anisotropic Eliashberg theory in r²SCAN gives La₂Au₃In₅ (Cmc2₁) an anisotropic Eliashberg Tc (r2SCAN) of 1.2 K.

anisotropic Eliashberg theory in r²SCAN gives TlSc4Se3 (P63/mmc) an anisotropic Eliashberg Tc (r2SCAN) of 2.8 K.

anisotropic Eliashberg theory in r²SCAN predicts that Zr₈O₃N₂ (C2/m) has an anisotropic Eliashberg Tc (r2SCAN) of 0.0 K.

anisotropic Eliashberg theory in r²SCAN gives BaIrGe₃ (I4mm) an anisotropic Eliashberg Tc (r2SCAN) of 0.2 K.